Computed values

At the PBEsol on r2SCAN+rVV10 geometries level, a shorted capacitor of polar (Pca21) ZrO2 (001) between W(110) electrodes (8 cation planes thick, bcc W strained to fit the film, abrupt single-domain model, polarization counted from cubic fluorite, with 1/2 F added for each outermost cation at its top interface) (remark: not checked against measurements; such voltages were far off in lab checks, mostly with the wrong sign) shows a built-in voltage Vbi (top minus bottom electron barrier, D = 0) of -0.17 V. According to LDA on r2SCAN+rVV10 geometries, a short-circuited Ir(111)/Hf0.5Zr0.5O2(111)/Ir(111) capacitor with the film in the ferroelectric Pca2_1 phase (6 cation planes thick, ordered alloy, fcc Ir strained to fit the film, abrupt single-domain model, polarization counted from cubic fluorite, with 1/2 O removed and 1/2 F added for each outermost cation at its top interface) (remark: not checked against measurements; such voltages were far off in lab checks, mostly with the wrong sign) has a built-in voltage Vbi (top minus bottom electron barrier, D = 0) of -0.20 V.